| Formula | Symmetry | System | Theory | Remark | Result |
|---|---|---|---|---|---|
| orthorhombic yttrium titanium boride (YTiB4) | Pmmm, orthorhombic | 1:1 superlattice | PBEsol+SOC | - | electronic DOS in a window of about ±0.4 eV centered on the Fermi energy 0.240 states/eV per atom |
| monoclinic Cu-Sn compound Cu5Sn | C2/m, monoclinic | - | GGA-PBEsol | - | electronic DOS in a window of about ±0.4 eV centered on the Fermi energy 0.289 states/eV per atom |
| orthorhombic Nb-Ru-In-Ga compound Nb3Ru6In2Ga | Immm, orthorhombic | - | optB88-vdW | - | electronic DOS in a window of about ±0.4 eV centered on the Fermi energy 0.233 states/eV per atom |
| GaAl3N3As | Pm | - | rMS-RPBEl | - | electronic DOS in a window of about ±0.4 eV centered on the Fermi energy 0.060 states/eV per atom |
| tetragonal Ti-W-Zn compound Ti3WZn2 | P4/mmm, tetragonal | - | HSE | - | electronic DOS in a window of about ±0.4 eV centered on the Fermi energy 0.611 states/eV per atom |
| trigonal hafnium zirconium titanium nitride (HfZrTiN3) | P-3m1, trigonal | - | r2SCAN+D3(BJ) | - | electronic DOS in a window of about ±0.4 eV centered on the Fermi energy 0.333 states/eV per atom |
| NbMo2Al9 | Fmmm | - | r²SCAN | - | electronic DOS in a window of about ±0.4 eV centered on the Fermi energy 0.388 states/eV per atom |
| monoclinic lutetium palladium platinum phosphide (Lu2PdPtP2) | Cm, monoclinic | - | GGA-PBEsol | - | electronic DOS in a window of about ±0.4 eV centered on the Fermi energy 0.377 states/eV per atom; maximum phonon frequency at Γ (simulation cell) 381.9 1/cm; energy relative to the composition-weighted average of LuPtP and LuPdP in their P-6m2 forms -0.006 meV/atom |
| tetragonal Ta-Ru compound Ta3Ru | P4/mmm, tetragonal | - | DFT-LDA | - | electronic DOS in a window of about ±0.4 eV centered on the Fermi energy 0.563 states/eV per atom |
| cubic magnesium gold antimonide (MgAuSb) | F-43m, cubic | - | DFT-LDA | doubtful | electronic DOS in a window of about ±0.4 eV centered on the Fermi energy 0.167 states/eV per atom |
| 2H-silver | - | - | r²SCAN | - | electronic DOS in a window of about ±0.4 eV centered on the Fermi energy 0.275 states/eV per atom; maximum phonon frequency at Γ (simulation cell) 166.1 1/cm |
| rhombohedral niobium molybdenum sulfide (Nb3MoS8) | R3m, rhombohedral | - | PBEsol+SOC | - | electronic DOS in a window of about ±0.4 eV centered on the Fermi energy 0.626 states/eV per atom |
| rhombohedral Ni-In-Sn compound Ni6In5Sn | R32, rhombohedral | - | r²SCAN | - | electronic DOS in a window of about ±0.4 eV centered on the Fermi energy 0.508 states/eV per atom |
| V4NiPd | P2/m | - | HSE03 | - | electronic DOS in a window of about ±0.4 eV centered on the Fermi energy 0.795 states/eV per atom |
| Be3RuTi4 | Im-3m | - | r²SCAN | - | electronic DOS in a window of about ±0.4 eV centered on the Fermi energy 0.436 states/eV per atom |
| monoclinic Co-Pd-Ni compound CoPdNi4 | P2/m, monoclinic | - | rVV10 | - | electronic DOS in a window of about ±0.4 eV centered on the Fermi energy 1.415 states/eV per atom; spin polarisation in the vicinity of the Fermi level -68.70 %; largest atomic spin magnetic moment 1.812 μB |
| trigonal Zr4S3Se2Te3 | P3m1, trigonal | - | rVV10 | - | electronic DOS in a window of about ±0.4 eV centered on the Fermi energy 0.515 states/eV per atom |
| monoclinic indium gallium yttrium antimonide (InGaY4Sb6) | Cm, monoclinic | - | MS0 | - | electronic DOS in a window of about ±0.4 eV centered on the Fermi energy 0.186 states/eV per atom |
| monoclinic titanium molybdenum zirconium nitride (TiMo2Zr6N3) | C2/m, monoclinic | - | N12 | - | electronic DOS in a window of about ±0.4 eV centered on the Fermi energy 0.692 states/eV per atom |
| rhombohedral Gd-Y-Ir-Ga compound GdYIr3Ga | R3m, rhombohedral | - | PBEsol+U | - | electronic DOS in a window of about ±0.4 eV centered on the Fermi energy 0.621 states/eV per atom; spin polarisation in the vicinity of the Fermi level 3.52 %; largest atomic spin magnetic moment 6.917 μB |
| SnGe | F-43m | - | DFT-LDA | - | electronic DOS in a window of about ±0.4 eV centered on the Fermi energy 0.044 states/eV per atom; mixing energy relative to Ge and Sn in the Fd-3m structure 44.97 meV/atom |
| Hf3Zr3Rh4Cu2 | I4/mmm | - | r²SCAN | - | electronic DOS in a window of about ±0.4 eV centered on the Fermi energy 0.756 states/eV per atom; maximum phonon frequency at Γ (simulation cell) 194.6 1/cm; energy relative to the composition-weighted average of Hf3Rh2Cu and Zr3Rh2Cu in their P4/mmm forms 0.605 meV/atom |
| tetragonal Hf3ZrGe4Sb4 | I4mm, tetragonal | under 2 GPa | HISS | - | electronic DOS in a window of about ±0.4 eV centered on the Fermi energy 0.257 states/eV per atom |
| monoclinic copper aluminum nickel oxide (Cu3AlNi2O6) | C2/m, monoclinic | - | SCAN+rVV10 | - | electronic DOS in a window of about ±0.4 eV centered on the Fermi energy 0.362 states/eV per atom; spin polarisation in the vicinity of the Fermi level 87.58 %; largest atomic spin magnetic moment 1.194 μB |